According to HSE06 (relaxed in HSE06) + transition-state theory with r2SCAN prefactors, H interstitial in amorphous InGaZnO₄ (cooling rate 270 K/ps) (168-atom cell, configuration 4) (remark: a learned potential made the glass; the activation energy is too high, to judge by measurements; the highest saddle's energy is only estimated) has a log10 of the defect diffusion coefficient in cm²/s at 100 °C, with the Fermi level at the CBM and trapping at charge -1 of -20.8, a log10 of the defect diffusion coefficient in cm²/s at 200 °C, with the Fermi level at the CBM and trapping at charge -1 of -16.8, a log10 of the defect diffusion coefficient in cm²/s at 300 °C, with the Fermi level at the CBM and trapping at charge -1 of -14.2 and a log10 of the defect diffusion coefficient in cm²/s at 400 °C, with the Fermi level at the CBM and trapping at charge -1 of -12.3.